In3LiSb2Te2 (P-4m2, No. 115)
functional: r2SCAN meta-GGA
mean electron effective mass: 0.07 m_e

CoTi2O4 (Fd-3m)
functional: BEEF-vdW
remark: doubtful
net magnetic moment: 0.2 μB/atom

HfTiCN (P4/mmm, No. 123)
functional: PET-OMAD-S (machine-learned potential)
bulk modulus: 253 GPa

InB5N3P3 (Cm, No. 8)
functional: GGA-PBEsol
formation energy: -0.4 eV/atom